Computed values

monoclinic CoO6V2 | PBEsol+U | wavenumber of the most intense infrared band: 537 cm-1 | maximum IR mode intensity: 4755 km/mol | IR intensity summed over all modes: 11629 km/mol | maximum polar LO phonon wavenumber: 941 cm-1
ordered SnSe0.5S1.5 (space group Cm, monoclinic) | HSE06 with spin–orbit coupling | ratio of electrical conductivity to relaxation time along the highest-conductivity axis at 900 K without doping: 0.00047 ×10¹⁸ per Ω m s | second-highest principal conductivity over scattering time at 900 K without doping: 0.00030 ×10¹⁸ per Ω m s | relaxation-time-normalized conductivity at 900 K (undoped, third-highest principal value): 9.3e-05 ×10¹⁸ per Ω m s
PtS (space group P42/mmc) | r2SCAN with spin–orbit coupling (remark: The undoped crystal's own electrons and holes change the coefficient by 10 μV/K or more up to 10¹⁸ per cm³ at 600 K and up to 10¹⁹ at 900 K, and the second set's often at heavier doping and lower temperature too. Those values, of which some even have their sign reversed, hang on the gap, and on giving electrons and holes the same relaxation time. r2SCAN usually makes a gap too narrow. HSE06 gives these bands a gap of 1.48 eV) | Seebeck coefficient Sa of the undoped material at 600 K: 136 μV/K | Seebeck coefficient Sa of the undoped material at 900 K: 55 μV/K | Seebeck coefficient along c at zero doping and T = 600 K: -621 μV/K | Seebeck coefficient along c at zero doping and T = 900 K: -466 μV/K
hexagonal Na3Bi (space group P63/mmc), holes | r2SCAN with spin–orbit coupling (remark: The undoped crystal's own electrons and holes change the coefficient by 10 μV/K or more up to 10¹⁹ per cm³ at 300 K, up to 10²⁰ at 600 K and up to 10²⁰ at 900 K, and the second set's often at heavier doping and lower temperature too. Those values, of which some even have their sign reversed, hang on the gap, and on giving electrons and holes the same relaxation time. r2SCAN can close a real gap. HSE06 gives these bands a gap of 0.02 eV) | maximum power factor divided by relaxation time at 300 K with a Seebeck coefficient magnitude of at least 100 μV/K: 4.0 ×10¹⁰ W/(m K² s)
Cu3NbSTe3 (space group R3m, rhombohedral) | HSE06 with spin–orbit coupling | conductivity-to-relaxation-time ratio (undoped, a direction, 900 K): 0.0017 ×10¹⁸ per Ω m s | intrinsic c-axis conductivity normalised by the relaxation time τ at 900 K: 0.0012 ×10¹⁸ per Ω m s
InAl2F9 (space group P321) | DFT-r2SCAN | specific heat at constant volume at 298 K: 0.685 J/g·K
Cs2Pt3S4 (space group Fmmm, orthorhombic), calculated at 600 K | r2SCAN+rVV10 | phonon frequency below which 50% of the heat is carried for a grain size of 100 nm: 71 cm-1 | phonon frequency below which 90% of the heat is carried for a grain size of 100 nm: 150 cm-1
ISbTe (space group C2/m, monoclinic) | r2SCAN+rVV10 | mean Sb on-site force constant: 90 N/m | mean Te on-site force constant: 97 N/m | mean I on-site force constant: 35 N/m